First-principles data

| Compound | Method | Theoretical G0W0 band gap without excitonic effects [eV] |
|---|---|---|
| scheelite-type rubidium perrhenate | G₀W₀@r²SCAN, before the exciton | 7.43 |